Task: estimate the r2SCAN+U shifted to the HSE06 gap result for CuF7FeRa (C2).
Answer: refractive index at long wavelengths 1.55, electronic permittivity 2.41, refractive index at 589 nm 1.57, birefringence at long wavelengths 0.024, birefringence at 589 nm 0.026 and Abbe number 64

Q: What does r2SCAN give for Sr2Au5Al (I4mm)?
A: The states at Fermi level with spin-orbit coupling is 0.42 per eV per atom.

Task: estimate the r2SCAN result for NbFe4Au (F-43m).
Answer: magnetisation 1.24 T and spin polarisation at Fermi level -52 %

Q: What does r2SCAN+U give for AsCuFeO6 (C2/c)?
A: The electron mass (at 21° from [101]) is 1.9 m_e, the electron mass (along b) is 2.1 m_e and the electron mass (at 11° from [10−1]) is 4.7 m_e.

Task: estimate the r2SCAN result for fluorite-type H2Pr.
Answer: mean interband ε2 from 800 to 2500 nm 0.00

Task: estimate the r2SCAN result for BaRh2P2 (C2/c).
Answer: field gradient Vzz (P) -3.34 ×10²¹ V/m² and field gradient's asymmetry (P) 0.22

Task: estimate the r2SCAN + spin-orbit coupling result for CaTe4Y2 (Imma).
Answer: r2SCAN gap with the coupling 0.61 eV

Task: estimate the r2SCAN+rVV10 result for LaPb2Se4Tl (P2/m).
Answer: energy of formation -1.11 eV/atom

Q: What does r2SCAN give for Au4In2K (I4/mcm)?
A: The states at the Fermi level per eV per atom of its element (Au 5d) is 0.065, the states at the Fermi level per eV per atom of its element (In 5s) is 0.079 and the states at the Fermi level per eV per atom of its element (In 5p) is 0.47.

Task: estimate the r2SCAN shifted to the HSE06 gap result for CsHoK2O8P2 (P-3m1) (remark: 4f levels left out).
Answer: onset of direct absorption at 1 per μm 7.18 eV, calculated onset above band gap 0.38 eV, onset of direct absorption at 10 per μm 7.78 eV, direct absorption at 589 nm 0.00 per μm and efficiency of an ideal solar cell 0.5 μm thick by direct absorption 0.0 %

Task: estimate the r2SCAN result for GaNiZn2 (P63/mmc).
Answer: states at the Fermi level 0.24 per eV per atom

Task: estimate the r2SCAN+U+rVV10 result for Cl6MnNaTl2 (I4/m).
Answer: energy of formation -1.40 eV/atom

Task: estimate the r2SCAN result for Ba2GeMg2Si (P4mm).
Answer: volume 28.6 Å³/atom

Task: estimate the r2SCAN result for LiNpS2 (I41/amd).
Answer: hole mass (in the ab plane) 1.4 m_e and hole mass (along c) 1.9 m_e

Task: estimate the r2SCAN result for Na3CuO2 (Ibam).
Answer: field gradient Vzz (Cu) -8.86 ×10²¹ V/m², field gradient's asymmetry (Cu) 0.72, quadrupole coupling size (Cu) 47.1 MHz, highest NQR line (Cu) 25.5 MHz, field gradient Vzz (O) 5.90 ×10²¹ V/m² and field gradient's asymmetry (O) 0.08

Q: What does r2SCAN give for In5Ir2Sr (Immm)?
A: The electrons per atom (filled shells, Ir 5d) is 8.2, the band centre from the Fermi level (filled shells, Ir 5d) is -2.33 eV, the electrons per atom (filled shells, In 5s) is 1.1, the band centre from the Fermi level (filled shells, In 5s) is -5.73 eV, the electrons per atom (filled shells, In 5p) is 2.1 and the band centre from the Fermi level (filled shells, In 5p) is -3.27 eV.